First-principles data

According to derived from r²SCAN and from the RPA on formation and cohesion (on r²SCAN's orbitals), TiTaC$_2$ (space group No. 123) has an excess of the RPA's formation energy over the functional's of 0.014 eV per atom.